First-principles data

Compound	Case	Theory	Remark	Highest occupied energy level vs. that of the ferroelectric Pca2_1 film, aligned on the anions [eV]	Conduction band minimum relative to that of the polar Pca21 film (aligned at the anions) [eV]
antipolar orthorhombic (Pbca) HfO2	clamped to the polar phase's (101) plane at +2% biaxial strain, in its own lowest orientation	HSE06 on r2SCAN+rVV10 geometries	not checked against measurements	-0.12	-0.26
Sr-doped monoclinic HfO₂ (P21/c) with Sr on 3.12% of cation sites and charge-compensating vacancies on 1.56% of O sites	film constrained in plane to the (111) net of the polar phase, biaxially strained by 0%, own lowest-energy orientation, alloy modeled by one Hf₃₁SrO₆₃ SQS	HSE06 on r2SCAN+rVV10 geometries	not checked against measurements; the monoclinic phase is strongly distorted	-0.03	0.08
aluminum-doped tetragonal Hf₀.₅Zr₀.₅O₂ (space group P42/nmc) with Al on 6.25% of its cation sites and compensating vacancies on 1.56% of its O sites	film constrained in plane to the (001) net of the polar phase, biaxially strained by -1%, own lowest-energy orientation, alloy modeled by one Hf₁₅Zr₁₅Al₂O₆₃ SQS	HSE06 on r2SCAN+rVV10 geometries	not checked against measurements	-0.15	0.34
Hf₀.₅Zr₀.₅O₂:Ce (Pca2₁, Ce on 6.25% of cation sites)	film constrained in plane to the (001) net of the polar phase, biaxially strained by -3%, own lowest-energy orientation, alloy modeled by one Hf₁₅Zr₁₅Ce₂O₆₄ SQS	HSE06 on r2SCAN+rVV10 geometries	not checked against measurements	-0.09	-0.14